Simulation summary

formula	space group	system	theory	remark	result	measured
monoclinic NbTe₄Zr	C2/m, #12	neutral Te_Nb center, calculated in a cell of 36 atoms	r2SCAN+D3(BJ)	-	average outward relaxation of the first-neighbor shell around the defect 0.113 angstrom; maximum atomic displacement in the host lattice 0.329 angstrom	-
Y2Rh3Sn5	Cmc21	-	MS-PBEl	-	near-Fermi-level density of states (DOS, window half-width ≈ 0.4 eV) 0.423 states/eV per atom	-
tetragonal Ni₂PtRh(100) surface	I4̄m2, #119	7.3 Å thick film	r²SCAN	-	avg. NN distance rNN 2.514 angstrom; slab thickness between the outermost nuclei 5.503 angstrom; minimum nearest-neighbour distance 2.441 angstrom	-
triclinic In₄Pd₅Pt₄	P1̄, #2	neutral V_Pd center (site 3 of 3), calculated in a cell of 26 atoms	r²SCAN	-	near-Fermi-level density of states (DOS, window half-width ≈ 0.4 eV) 0.408 states/eV per atom	-
hexagonal AuPSr	P6̄m2, #187	-	LDA	-	near-Fermi-level density of states (DOS, window half-width ≈ 0.2 eV) 0.162 states/eV per atom	-
RbKSb2S4	C2	neutral S interstitial, 32-atom cell	PBEsol	-	calculated maximum bandgap in the neighbourhood of the Fermi energy 1.096 eV; calculated HOMO-LUMO gap 1.096 eV	-
monoclinic AlAs₅Ga₆P₂	Cm, #8	Si_Ga center (site 6 of 6), 1 of 12 replaced	HSE06	-	calculated maximum bandgap in the neighbourhood of the Fermi energy 1.653 eV; calculated HOMO-LUMO gap 0.000 eV	-
orthorhombic Al₂O₅Si	Cmcm, #63	-	r2SCAN+D4	doubtful: it includes the strain energy of another functional's geometry	formation energy from the elements -3.1 eV atom⁻¹	Al2O5Si (sillimanite, Pnma): formation enthalpy -2586.1 kJ/mol, or -3.3504 eV/atom (298 K, assessed for consistency with phase equilibria)
Nb2AuC	R-3m	Cd substituting for Au, 1 in 7	LDA	-	near-Fermi-level density of states (DOS, window half-width ≈ 0.4 eV) 0.533 states/eV per atom	-
orthorhombic GaOZr₃(100) surface	Cmcm, #63	6.9 Å thick film	HSE06	doubtful: it includes the strain energy of another functional's geometry	surface energy σ 2.0 J m⁻²	-
monoclinic NbS₆Te₂W₃	Cm, #8	-	HSE06+D3(BJ)	-	near-Fermi-level density of states (DOS, window half-width ≈ 0.4 eV) 0.208 states/eV per atom	-
Zr2Al3	Fdd2	(100) surface, 11.9 Å film	r²SCAN	-	work function Φ 3.8 eV	-
monoclinic S₇Sc₅	C2/m, #12	O_S center (site 4 of 4), 1 of 21 replaced	MVS	-	near-Fermi-level density of states (DOS, window half-width ≈ 0.4 eV) 0.235 states/eV per atom	-
monoclinic ordered ZrPtSn₀.₂₅Ge₀.₂₅Si₀.₅	Pm, #6	-	MACE-MPA-0 (machine-learned potential)	-	B0 164 GPa	-
rhombohedral Fe₇Ni	R3̄m, #166	neutral V_Ni center, calculated in a cell of 32 atoms	r²SCAN	-	near-Fermi-level density of states (DOS, window half-width ≈ 0.4 eV) 0.594 states/eV per atom; spin polarization ratio near the Fermi energy -48.70 %; net magnetic moment of the simulation cell (spin only) 76.25 Bohr magnetons; largest local spin magnetic moment μ_spin 2.848 Bohr magnetons	-
tetragonal P₃Pd₄Sr₂	I4̄m2, #119	-	PET-OMat-S (machine-learned potential)	-	Voigt–Reuss–Hill shear modulus 36.36 GPa; polycrystalline Young's modulus (Hill) 96.61 GPa; elastic constant C11 140.6 GPa; elastic constant C12 62.03 GPa; elastic constant C13 70.86 GPa; elastic constant C33 159.9 GPa	-
orthorhombic Ga₇Pt₂Sc	Fmmm, #69	Si_Ga center (12-fold site), 1 of 21 replaced	r²SCAN	-	substitutional energy 0.6 eV	-
triclinic BiO₃Sc	P1̄, #2	neutral Sc_Bi center, calculated in a cell of 30 atoms	PBEsol	-	calculated maximum bandgap in the neighbourhood of the Fermi energy 2.582 eV; calculated HOMO-LUMO gap 2.582 eV	-
Mn2AlO6	-	(10-10) film, about 8 Å thick (on the ordered crystal's own axes), with Zn for the outermost Mn	PBEsol+DMFT	-	maximum dynamically screened moment of a d shell in the paramagnetic state 1.988 Bohr magnetons; largest instantaneous d-electron local moment 2.542 Bohr magnetons; ratio of the quasiparticle effective mass to the band mass 3.349	-
Ti5Zn2Al	I4/mmm	(100) surface, 9.9 Å film	WC	-	near-Fermi-level density of states (DOS, window half-width ≈ 0.2 eV) 1.238 states/eV per atom	-
orthorhombic AlRh₃	Pmmn, #59	-	PBEsol	-	near-Fermi-level density of states (DOS, window half-width ≈ 0.4 eV) 0.993 states/eV per atom	-
tetragonal BNi₃	I4̄, #82	-	PBEsol	-	B0 266 GPa	-
tetragonal AgBO₂(110) surface	I4̄2d, #122	8.2 Å thick film	revTPSS	-	electron affinity 4.1 eV	-
orthorhombic Se₅Zr	Cmcm, #63	two-dimensional crystal, 1 monolayer	PET-OMAD-S+D3(BJ) (machine-learned potential)	-	formation energy from the elements -0.6 eV atom⁻¹	-